When Sr2Al3GaSe8 (Pm) is calculated with N12, the formation energy is -1.11 eV per atom. When Y6CdMgSi4 (P4/mmm, tetragonal) is calculated with PBEsol, the formation energy is -0.46 eV per atom. When Cd3Pb2S3Se2 (R3m, rhombohedral) is calculated with SOGGA (remark: doubtful: it includes the strain energy of another functional's geometry), the formation energy is -0.41 eV per atom. We ran SevenNet-0 (machine-learned potential) on Ru7Rh (Fm-3m, cubic) and found that its formation energy is 0.01 eV per atom. We ran SCAN on V2NbHfN4 (P4/mmm, tetragonal) (remark: doubtful: it includes the strain energy of another functional's geometry) and found that its formation energy is -1.39 eV per atom. We ran PBEsol on Zn4KP3 (R-3m, rhombohedral) and found that its formation energy is -0.29 eV per atom. When Cd6Pb2Se4Te3S (Fmm2, orthorhombic) is calculated with PET-OMat-S (machine-learned potential), the formation energy is -0.48 eV per atom. When Sr3In2O5Te (P4/mmm) is calculated with r2SCAN, the formation energy is -2.30 eV per atom.